Computed values

When SnMo6Se8 (R-3) is calculated with r²SCAN, the net magnetic moment μ is 0.00 Bohr magnetons per atom. When PbSb3(N3)12 (#1) is calculated with r2SCAN+rVV10, the ρ_calc is 3.17 g cm⁻³, the E_compound − E_competing phases is 611 meV atom⁻¹ and the atomisation energy per atom is 4.02 eV/atom.